Simulation summary

Compound; Space group; Method; Formation energy [eV/atom]
TaFeAl2; C2/m; r2SCAN; -0.27
AgK5O2S; P4/mmm; r2SCAN+rVV10; -1.15